{"compound": "trigonal ordered AlAs0.5Sb0.5", "space_group": "P3m1", "system": "v_Sb^{0}, 36-atom simulation cell, with respect to the elemental phases", "method": "GGA-PBE", "remark": "doubtful", "formation energy [eV]": 2.59}
{"compound": "hcp Al", "space_group": "P63/mmc", "system": "neutral H interstitial, 48-atom cell, from the pure elements", "method": "r2SCAN meta-GGA", "remark": "doubtful: it includes the strain energy of another functional's geometry", "formation energy [eV]": 0.79}
{"compound": "rhombohedral ordered Cd0.5Hg0.5Se0.25Te0.75", "space_group": "R3m", "system": "v_Cd^{0} (next to 4 Te), 32-atom simulation cell, with respect to the elemental phases", "method": "GGA-PBE", "formation energy [eV]": 2.31}
{"compound": "monoclinic BiSb3SeTe5", "space_group": "Cm", "system": "v_Sb^{0} (site 3 of 3), 30-atom simulation cell, with respect to the elemental phases", "method": "PBE+D4", "remark": "doubtful: it includes the strain energy of another functional's geometry", "formation energy [eV]": 2.14}
{"compound": "YLuB4C4", "space_group": "P4/m", "system": "neutral Y-on-Lu antisite, 40-atom cell, from the pure elements", "method": "SevenNet-l3i5 (machine-learned potential)", "formation energy [eV]": -0.09}
{"compound": "cubic Y3AlN4", "space_group": "P-43m", "system": "F_i^{0}, 32-atom simulation cell, with respect to the elemental phases", "method": "GGA-PBEsol", "formation energy [eV]": -4.20}
{"compound": "rhombohedral CuCrS2", "space_group": "R3m", "system": "Cu_Cr^{0}, 28-atom simulation cell, with respect to the elemental phases", "method": "r2SCAN meta-GGA", "formation energy [eV]": 2.36}
{"compound": "tetragonal ordered AlP0.5As0.5", "space_group": "P-4m2", "system": "P_Al^{0}, 32-atom simulation cell, with respect to the elemental phases", "method": "PET-OMat-S+D3(BJ) (machine-learned potential)", "formation energy [eV]": 2.67}
{"compound": "Zn3CdCl8", "space_group": "R-3m", "system": "neutral Cd-on-Zn antisite, 24-atom cell, from the pure elements", "method": "MACE-MPA-0+D3(BJ) (machine-learned potential)", "formation energy [eV]": 0.02}
{"compound": "rhombohedral BiAlO3", "space_group": "R3c", "system": "neutral Bi vacancy, 40-atom cell, from the pure elements", "method": "RPBE", "remark": "doubtful: it includes the strain energy of another functional's geometry", "formation energy [eV]": 4.67}
{"compound": "GaB4P5", "space_group": "Cm", "system": "neutral Ga-on-P antisite (site 1 of 5), 30-atom cell, from the pure elements", "method": "PBE+D3(BJ)", "remark": "doubtful: it includes the strain energy of another functional's geometry", "formation energy [eV]": 2.49}
{"compound": "AlN", "system": "Al_i^{0}, 36-atom supercell, Al-rich conditions", "method": "GGA-PBEsol", "formation energy [eV]": 9.66}